Computed values

tetragonal Ca₄AsTe₂Cl (#139) by PET-OMAD-S (machine-learned potential) → G_Hill 22.90 GPa, aggregate Young's modulus Y (VRH) 57.07 GPa, elastic modulus C11 96.25 GPa, elastic modulus C12 15.16 GPa, elastic modulus C13 17.95 GPa, elastic modulus C33 53.61 GPa
Sc3OsRuAu (I4/mmm) by PET-OMAD-S (machine-learned potential) → G_Hill 57.51 GPa, aggregate Young's modulus Y (VRH) 151.2 GPa, maximum zone-centre vibrational frequency of the computational cell 320.7 1/cm, energy relative to the composition-weighted average of Sc₃Ru₂Au and Sc₃Os₂Au in their P4/mmm forms 1.480 meV/atom, Hill-averaged Poisson ratio 0.315, longitudinal sound speed in the polycrystalline material 4.557 km s⁻¹
monoclinic As₄Se₃SBr₄ (#8) by PET-OMat-S+D3(BJ) (machine-learned potential) → G_Hill 8.78 GPa, aggregate Young's modulus Y (VRH) 23.28 GPa, maximum zone-centre vibrational frequency of the computational cell 303.7 1/cm, energy relative to the composition-weighted average of AsSeBr and AsSBr in their P21/m forms 1.446 meV/atom, Hill-averaged Poisson ratio 0.325
RbCu3TeSe (P3m1) by MACE-MPA-0 (machine-learned potential) → G_Hill 7.43 GPa, aggregate Young's modulus Y (VRH) 19.54 GPa, elastic modulus C11 29.83 GPa, elastic modulus C12 11.38 GPa, elastic modulus C13 12.40 GPa, elastic modulus C33 26.47 GPa
tetragonal SrIrRhB₂ (#119) by MACE-MPA-0 (machine-learned potential) → G_Hill 47.52 GPa, aggregate Young's modulus Y (VRH) 122.4 GPa, elastic modulus C11 236.1 GPa, elastic modulus C12 60.96 GPa, elastic modulus C13 42.61 GPa, elastic modulus C33 135.3 GPa
tetragonal Ti₂HfZn (#139) by PET-OMat-S (machine-learned potential) → G_Hill 42.23 GPa, aggregate Young's modulus Y (VRH) 111.2 GPa, elastic modulus C11 140.8 GPa, elastic modulus C12 108.4 GPa, elastic modulus C13 71.80 GPa, elastic modulus C33 133.1 GPa
Y3Si2N3O4 (I-4m2) by MACE-MPA-0 (machine-learned potential) → G_Hill 128.8 GPa, aggregate Young's modulus Y (VRH) 320.1 GPa, elastic modulus C11 367.1 GPa, elastic modulus C12 163.5 GPa, elastic modulus C13 140.7 GPa, elastic modulus C33 269.4 GPa
tetragonal Pt₆AlGe (#121) by MACE-MPA-0 (machine-learned potential) → G_Hill 57.46 GPa, aggregate Young's modulus Y (VRH) 158.7 GPa, elastic modulus C11 315.3 GPa, elastic modulus C12 149.6 GPa, elastic modulus C13 196.0 GPa, elastic modulus C33 289.1 GPa
rhombohedral Au₂In₂PbSb (#160) by SevenNet-l3i5 (machine-learned potential) → G_Hill 6.21 GPa, aggregate Young's modulus Y (VRH) 17.83 GPa, elastic modulus C11 57.53 GPa, elastic modulus C12 42.71 GPa, elastic modulus C13 41.47 GPa, elastic modulus C33 48.02 GPa
rhombohedral Zr₂In₂N (#166) by MACE-MPA-0 (machine-learned potential) → G_Hill 45.22 GPa, aggregate Young's modulus Y (VRH) 119.1 GPa, elastic modulus C11 180.5 GPa, elastic modulus C12 63.76 GPa, elastic modulus C13 69.79 GPa, elastic modulus C33 214.4 GPa
tetragonal CoRh₂Ni (#119) by SevenNet-l3i5 (machine-learned potential) → G_Hill 70.06 GPa, aggregate Young's modulus Y (VRH) 192.8 GPa, elastic modulus C11 301.5 GPa, elastic modulus C12 277.7 GPa, elastic modulus C13 205.7 GPa, elastic modulus C33 348.6 GPa
rhombohedral KLaTe₂ (#166) by optB88-vdW → G_Hill 16.88 GPa, aggregate Young's modulus Y (VRH) 41.89 GPa, elastic modulus C11 54.91 GPa, elastic modulus C12 15.01 GPa, elastic modulus C13 17.02 GPa
orthorhombic ScAlTa₂O₈ (#65) by MACE-MPA-0 (machine-learned potential) → G_Hill 96.76 GPa, aggregate Young's modulus Y (VRH) 248.2 GPa, Hill-averaged Poisson ratio 0.283, longitudinal sound speed in the polycrystalline material 6.847 km s⁻¹, transverse acoustic velocity vT in polycrystalline form 3.769 km s⁻¹, ΘD (elastic) 555.5 K
monoclinic AgSbO₂ (#15) by vdW-DF2 (remark: doubtful: the cell is unstable against strain in DFT) → G_Hill 10.56 GPa, aggregate Young's modulus Y (VRH) 27.98 GPa, Hill-averaged Poisson ratio 0.325, longitudinal sound speed in the polycrystalline material 2.714 km s⁻¹, transverse acoustic velocity vT in polycrystalline form 1.382 km s⁻¹, ΘD (elastic) 170.9 K
tetragonal AgMgSn (#107) by GGA-PBEsol → G_Hill 11.54 GPa, aggregate Young's modulus Y (VRH) 32.59 GPa, elastic modulus C11 91.08 GPa, elastic modulus C12 34.63 GPa, elastic modulus C13 55.95 GPa, elastic modulus C33 81.36 GPa
orthorhombic ordered SrMgSi₀.₅Ge₀.₅ (#26) by PET-OMAD-S (machine-learned potential) → G_Hill 32.31 GPa, aggregate Young's modulus Y (VRH) 77.03 GPa, maximum zone-centre vibrational frequency of the computational cell 263.7 1/cm, energy relative to the composition-weighted average of SrMgSi and SrMgGe in their Pnma forms -0.442 meV/atom, Hill-averaged Poisson ratio 0.192, longitudinal sound speed in the polycrystalline material 4.847 km s⁻¹
monoclinic CaY₂F₈ (#12) by GGA-PBEsol → G_Hill 26.74 GPa, aggregate Young's modulus Y (VRH) 69.61 GPa, Hill-averaged Poisson ratio 0.302, longitudinal sound speed in the polycrystalline material 5.109 km s⁻¹, transverse acoustic velocity vT in polycrystalline form 2.723 km s⁻¹
Mo4GeSi7 (Pmm2) by SevenNet-l3i5 (machine-learned potential) → G_Hill 89.05 GPa, aggregate Young's modulus Y (VRH) 233.3 GPa, Hill-averaged Poisson ratio 0.310, longitudinal sound speed in the polycrystalline material 7.048 km s⁻¹, transverse acoustic velocity vT in polycrystalline form 3.699 km s⁻¹, ΘD (elastic) 512.5 K
HfPd2P2 (P-3m1) by PET-OMat-S (machine-learned potential) → G_Hill 57.58 GPa, aggregate Young's modulus Y (VRH) 153.2 GPa, elastic modulus C11 230.9 GPa, elastic modulus C12 116.9 GPa, elastic modulus C13 113.2 GPa, elastic modulus C33 207.9 GPa
triclinic K₂InBiIBr₅ (#1) by PET-OMat-S (machine-learned potential) → G_Hill 4.04 GPa, aggregate Young's modulus Y (VRH) 10.92 GPa, maximum zone-centre vibrational frequency of the computational cell 138.8 1/cm, energy relative to the composition-weighted average of K₂InBiBr₆ and K₂InBiI₆ in their R3 forms 1.239 meV/atom, Hill-averaged Poisson ratio 0.353, longitudinal sound speed in the polycrystalline material 2.198 km s⁻¹
SrPbZn2O2S2 (P3m1) by rVV10 → G_Hill 28.78 GPa, aggregate Young's modulus Y (VRH) 75.63 GPa, elastic modulus C11 110.8 GPa, elastic modulus C12 51.75 GPa, elastic modulus C13 47.70 GPa
orthorhombic NbTiMo₄ (#65) by SevenNet-l3i5 (machine-learned potential) → G_Hill 41.97 GPa, aggregate Young's modulus Y (VRH) 118.1 GPa, Hill-averaged Poisson ratio 0.407, longitudinal sound speed in the polycrystalline material 5.474 km s⁻¹, transverse acoustic velocity vT in polycrystalline form 2.172 km s⁻¹, ΘD (elastic) 288.9 K
trigonal Sr₃Ag₂Zn₂P₄ (#164) by HSE → G_Hill 40.42 GPa, aggregate Young's modulus Y (VRH) 99.73 GPa, elastic modulus C11 132.6 GPa, elastic modulus C12 43.29 GPa, elastic modulus C13 30.22 GPa, elastic modulus C33 97.91 GPa
orthorhombic ordered Sc₀.₇₅Al₀.₂₅N (#65) by PET-OMAD-S (machine-learned potential) → G_Hill 156.1 GPa, aggregate Young's modulus Y (VRH) 375.5 GPa, Hill-averaged Poisson ratio 0.203, longitudinal sound speed in the polycrystalline material 9.852 km s⁻¹, transverse acoustic velocity vT in polycrystalline form 6.015 km s⁻¹, ΘD (elastic) 903.6 K